DFT results

At the GFN1-xTB (tight binding) level, Sn2GeSi [Pmm2] (+3% biaxial strain in the (001) plane, other dimensions held) shows a strain energy of 22.05 meV atom⁻¹ and an average in-plane stress (σxx + σyy)/2 (tensile > 0) of 3.971 GPa. According to PET-OMat-S+D3(BJ) (machine-learned potential), trigonal VSnS4 [P3m1] ((0001) plane strained biaxially by +1%, remaining dimensions unchanged) has a strain energy of 1.785 meV atom⁻¹ and an average in-plane stress (σxx + σyy)/2 (tensile > 0) of 1.411 GPa. According to DFT-LDA, marcasite-type osmium diphosphide (uniaxial [100] strain of -2%) has a strain energy of 6.609 meV atom⁻¹ and a longitudinal stress in uniaxial tension (+) or compression (−) of -7.205 GPa. At the DFT (PBEsol) level, monoclinic PtPdTe4 [P21/c] (uniaxial [001] strain of +1.2%) shows a strain energy of 0.855 meV atom⁻¹ and a longitudinal stress in uniaxial tension (+) or compression (−) of 0.903 GPa.